According to r2SCAN+SOC, a neutral Rh vacancy (site 3 of 3) in La2Rh4AuAs3 (space group P-4m2) (30-atom cell, from the pure elements) (remark: doubtful: it includes the strain energy of another functional's geometry) has a formation energy of -0.40 eV. According to GGA-PBEsol, neutral $\mathrm{Va_{Mn}}$ in orthorhombic Ca$_{3}$MnN$_{3}$ (space group Cmcm) (56-atom host supercell, chemical potentials taken from the elemental phases) has a formation energy of 4.38 eV. At the HSE level, a neutral Rh vacancy (next to 2 Ir and 10 Rh) in IrRh7 (space group Fm-3m) (32-atom cell, Rh-rich) (remark: doubtful: it includes the strain energy of another functional's geometry) shows a formation energy of 2.16 eV. According to TM, neutral $\mathrm{Va_{Se}}$ in monoclinic Sr$_{4}$GeSeI$_{2}$ (space group P2/m) (32-atom host supercell, chemical potentials taken from the elemental phases) (remark: doubtful: it includes the strain energy of another functional's geometry) has a formation energy of 4.50 eV. At the PET-OMat-S (machine-learned potential) level, neutral $\mathrm{Va_{Hg}}$ (site 4 of 7) in monoclinic Hg$_{7}$Se$_{3}$Te$_{4}$ (space group Cm) (42-atom host supercell, chemical potentials taken from the elemental phases) shows a formation energy of 1.38 eV. According to r²SCAN, a neutral Y-on-Ni antisite (next to 12 Ni, 1 Si and 1 Y) in YNi11Si (space group C2/m) (26-atom cell, from the pure elements) has a formation energy of -0.44 eV. According to r²SCAN, a neutral Al-on-Pd antisite (12-fold site) in Pd3Al (space group P4/mbm) (32-atom cell, Pd-rich) has a formation energy of 1.52 eV. According to r2SCAN+rVV10, neutral $\mathrm{S_{Te}}$ (site 1 of 2) in monoclinic Sn$_{4}$AsTe$_{2}$S (space group P2/m) (32-atom host supercell, chemical potentials taken from the elemental phases) has a formation energy of -0.24 eV. According to r2SCAN+D3(BJ), neutral $\mathrm{N_{i}}$ in hexagonal Pt$_{2}$SnBi (space group P-6m2) (32-atom host supercell, chemical potentials taken from the elemental phases) has a formation energy of 3.03 eV. At the r²SCAN level, neutral $\mathrm{Au_{i}}$ in orthorhombic ZrAu$_{3}$ (space group Pmmn) (32-atom cell, Zr-rich growth conditions) shows a formation energy of 4.56 eV. According to DFT-LDA, neutral $\mathrm{Nb_{Co}}$ (site 6 of 6) in monoclinic Nb$_{3}$MoCo$_{8}$ (space group Cm) (36-atom host supercell, chemical potentials taken from the elemental phases) (remark: doubtful: it includes the strain energy of another functional's geometry) has a formation energy of 0.23 eV. At the r²SCAN level, neutral $\mathrm{Se_{i}}$ in orthorhombic SrCuMnSe$_{3}$ (space group Cmcm) (36-atom host supercell, chemical potentials taken from the elemental phases) shows a formation energy of 1.39 eV.